DFT results

Q: What does DFT-r2SCAN give for Sr5CaO6 (space group C2/m)?
A: The lattice contribution to the thermal conductivity at 300 K, maximized over direction (Boltzmann equation, r2SCAN functional) is 7.10 W/(m K).

Q: What does DFT-r2SCAN give for the (11-20) surface of YPd2In (space group P63/mmc)?
A: The surface energy γ is 1.25 J m⁻².